hybrid DFT (HSE06) run on Pb4SSe2Te in #160, at 6 GPa finished: unit cell dimension a = 4.248 Å, lattice constant c = 41.57 Å, crystallographic density Dx = 8.789 g/cc, mean NN distance = 2.976 Å, shortest S–neighbor distance in the first coordination shell = 2.911 Å, distance from S to its farthest first-shell neighbor = 2.917 Å
DFT (PBEsol) run on Au2AgCuIn2 in C2 finished: unit cell dimension a = 8.912 Å, unit-cell parameter b = 5.435 Å, lattice constant c = 5.233 Å, crystallographic density Dx = 12.24 g/cc, mean NN distance = 2.706 Å, β (conventional cell) = 121.6 degrees
hybrid DFT (HSE06) run on Cs2NaAt3 in #164 finished: unit cell dimension a = 5.275 Å, lattice constant c = 13.37 Å, crystallographic density Dx = 4.736 g/cc, mean NN distance = 3.710 Å, mean bond length at the Na site for 6-fold coordination = 3.493 Å
DFT (r2SCAN) run on K2SnSeTe in #11 finished: unit cell dimension a = 9.202 Å, unit-cell parameter b = 4.480 Å, lattice constant c = 9.788 Å, crystallographic density Dx = 3.400 g/cc, mean NN distance = 2.942 Å, β (conventional cell) = 102.4 degrees
DFT (r2SCAN) run on SnSi5C6 in #21 finished: unit cell dimension a = 4.471 Å, unit-cell parameter b = 13.38 Å, lattice constant c = 4.470 Å, crystallographic density Dx = 4.113 g/cc, mean NN distance = 1.913 Å
DFT (r2SCAN) run on HfSiC2 in #186, at 5 GPa finished: unit cell dimension a = 3.329 Å, lattice constant c = 10.63 Å, crystallographic density Dx = 7.503 g/cc, mean NN distance = 1.930 Å, shortest Hf–neighbor distance in the first coordination shell = 2.063 Å, distance from Hf to its farthest first-shell neighbor = 2.214 Å
DFT (r2SCAN) run on TiNiSi4 in #12 finished: unit cell dimension a = 6.339 Å, unit-cell parameter b = 3.657 Å, lattice constant c = 7.851 Å, crystallographic density Dx = 4.147 g/cc, mean NN distance = 2.353 Å, mean bond length at the Ti site for 8-fold coordination = 2.633 Å
DFT (r2SCAN) run on Ga4NP2As in #8 finished: unit cell dimension a = 12.30 Å, unit-cell parameter b = 3.734 Å, lattice constant c = 6.463 Å, crystallographic density Dx = 4.888 g/cc, mean NN distance = 2.174 Å, β (conventional cell) = 100.5 degrees
DFT (PBEsol) run on SrAuF5 in #2 finished: unit cell dimension a = 4.592 Å, unit-cell parameter b = 4.642 Å, lattice constant c = 6.317 Å, crystallographic density Dx = 5.168 g/cc, mean NN distance = 2.034 Å
DFT (r2SCAN) run on InAl2P3 in #119 finished: unit cell dimension a = 3.965 Å, lattice constant c = 16.86 Å, crystallographic density Dx = 3.280 g/cc, mean NN distance = 2.404 Å
DFT (r2SCAN) run on In2Al4AsP3Sb2 in #5 finished: unit cell dimension a = 5.866 Å, unit-cell parameter b = 17.62 Å, lattice constant c = 5.866 Å, crystallographic density Dx = 4.101 g/cc, mean NN distance = 2.482 Å, β (conventional cell) = 90.46 degrees
DFT (PBEsol) run on LaCuAl2Ga in Fmm2 finished: unit cell dimension a = 5.951 Å, unit-cell parameter b = 5.972 Å, lattice constant c = 10.61 Å, crystallographic density Dx = 5.743 g/cc, mean NN distance = 2.569 Å, mean bond length at the Ga site for 4-fold coordination = 2.613 Å
hybrid DFT (HSE06) run on RbNaOsO4 in #82 finished: unit cell dimension a = 6.247 Å, lattice constant c = 7.812 Å, crystallographic density Dx = 3.951 g/cc, mean NN distance = 2.025 Å
DFT (r2SCAN) run on Zr2VAl3 in #166, +2.4% uniaxial strain along [0001] finished: unit cell dimension a = 5.284 Å, lattice constant c = 13.37 Å, crystallographic density Dx = 4.842 g/cc, mean NN distance = 2.803 Å, shortest V–neighbor distance in the first coordination shell = 2.701 Å, distance from V to its farthest first-shell neighbor = 2.701 Å
DFT (r2SCAN) run on Rb2KTlI4 in #10 finished: unit cell dimension a = 8.862 Å, unit-cell parameter b = 5.114 Å, lattice constant c = 8.868 Å, crystallographic density Dx = 4.039 g/cc, mean NN distance = 3.590 Å, β (conventional cell) = 109.4 degrees
hybrid DFT (HSE06) run on Ca5VO6 in C2/m, -2% uniaxial strain along [010] (remark: not the ground state) finished: unit cell dimension a = 5.795 Å, unit-cell parameter b = 9.795 Å, lattice constant c = 5.786 Å, crystallographic density Dx = 3.722 g/cc, mean NN distance = 2.297 Å, shortest V–neighbor distance in the first coordination shell = 2.267 Å
r2SCAN+D3(BJ) run on Hf3S2Se3Te in #156, -2.4% biaxial strain in the (0001) plane finished: unit cell dimension a = 3.650 Å, lattice constant c = 18.86 Å, crystallographic density Dx = 7.360 g/cc, mean NN distance = 2.617 Å, shortest S–neighbor distance in the first coordination shell = 2.532 Å, distance from S to its farthest first-shell neighbor = 2.536 Å
hybrid DFT (HSE06) run on In2Al3GaAs4P2 in #8, at 4 GPa finished: unit cell dimension a = 20.87 Å, unit-cell parameter b = 3.995 Å, lattice constant c = 6.916 Å, crystallographic density Dx = 4.530 g/cc, mean NN distance = 2.426 Å, shortest P–neighbor distance in the first coordination shell = 2.402 Å
DFT (r2SCAN) run on MgAg2Al2 in C2/m, at 4.5 GPa finished: unit cell dimension a = 13.07 Å, unit-cell parameter b = 4.412 Å, lattice constant c = 2.944 Å, crystallographic density Dx = 5.888 g/cc, mean NN distance = 2.684 Å, shortest Ag–neighbor distance in the first coordination shell = 2.619 Å
DFT (r2SCAN) run on Mg3Zn2Sn in P4/mmm finished: unit cell dimension a = 3.279 Å, lattice constant c = 10.83 Å, crystallographic density Dx = 4.598 g/cc, mean NN distance = 2.882 Å, mean bond length at the Mg site for 8-fold coordination = 2.946 Å
hybrid DFT (HSE06) run on Be2Hg2STe3 in Pmm2, -1% biaxial strain in the (001) plane finished: unit cell dimension a = 4.061 Å, unit-cell parameter b = 4.126 Å, lattice constant c = 12.29 Å, crystallographic density Dx = 6.726 g/cc, mean NN distance = 2.503 Å, shortest Hg–neighbor distance in the first coordination shell = 2.579 Å
DFT (r2SCAN) run on CdHgSe2 in #8 finished: unit cell dimension a = 14.45 Å, unit-cell parameter b = 4.360 Å, lattice constant c = 7.532 Å, crystallographic density Dx = 6.697 g/cc, mean NN distance = 2.660 Å, β (conventional cell) = 100.1 degrees
r2SCAN+rVV10 run on MgSbO2F in #11, -1% uniaxial strain along [001] finished: unit cell dimension a = 4.705 Å, unit-cell parameter b = 3.905 Å, lattice constant c = 7.117 Å, crystallographic density Dx = 5.007 g/cc, mean NN distance = 1.960 Å, shortest Mg–neighbor distance in the first coordination shell = 1.881 Å
DFT (r2SCAN) run on Sc3GaN in #221 finished: unit cell dimension a = 4.369 Å, crystallographic density Dx = 4.353 g/cc, mean NN distance = 2.365 Å
DFT (r2SCAN) run on calcium silicon nitride (CaSiN2) in #122, at 15 GPa finished: unit cell dimension a = 5.171 Å, lattice constant c = 6.535 Å, crystallographic density Dx = 3.656 g/cc, mean NN distance = 1.881 Å, mean Ca-site bond distance (CN = 4) = 2.356 Å
hybrid DFT (HSE06) run on ScBiS3 in #161, -0.8% uniaxial strain along [1-100] finished: unit cell dimension a = 6.792 Å, lattice constant c = 17.85 Å, crystallographic density Dx = 4.864 g/cc, mean NN distance = 2.588 Å, shortest Sc–neighbor distance in the first coordination shell = 2.548 Å, distance from Sc to its farthest first-shell neighbor = 2.630 Å
DFT (r2SCAN) run on Al4BAs3Sb2 in #160 finished: unit cell dimension a = 4.051 Å, lattice constant c = 50.03 Å, crystallographic density Dx = 4.113 g/cc, mean NN distance = 2.413 Å
DFT (r2SCAN) run on Al2PAs in #115, -3% biaxial strain in the (110) plane finished: unit cell dimension a = 3.939 Å, lattice constant c = 10.81 Å, crystallographic density Dx = 3.171 g/cc, mean NN distance = 2.382 Å, shortest Al–neighbor distance in the first coordination shell = 2.361 Å, distance from Al to its farthest first-shell neighbor = 2.416 Å
DFT (r2SCAN) run on diniobium carbide (Nb2C) in #164 finished: unit cell dimension a = 3.133 Å, lattice constant c = 4.982 Å, crystallographic density Dx = 7.754 g/cc, mean NN distance = 2.197 Å, shortest C–neighbor distance in the first coordination shell = 2.197 Å, distance from C to its farthest first-shell neighbor = 2.197 Å [lab value: a = 3.128, c = 4.974 Å (Mo2C type, pseudohexagonal), density = 7.85 g/cm³ (Mo2C type, x-ray)]
DFT (PBEsol) run on Ru2PdPtO8 in #71 finished: unit cell dimension a = 6.278 Å, unit-cell parameter b = 6.342 Å, lattice constant c = 6.356 Å, crystallographic density Dx = 8.289 g/cc, mean NN distance = 1.938 Å
DFT (r2SCAN) run on RuPdP in F-43m finished: unit cell dimension a = 5.562 Å, crystallographic density Dx = 9.207 g/cc, mean NN distance = 2.408 Å
DFT (r2SCAN) run on ScFePt2 in #12 finished: unit cell dimension a = 5.675 Å, unit-cell parameter b = 5.678 Å, lattice constant c = 3.805 Å, crystallographic density Dx = 13.30 g/cc, mean NN distance = 2.765 Å, mean bond length at the Sc site for 12-fold coordination = 2.790 Å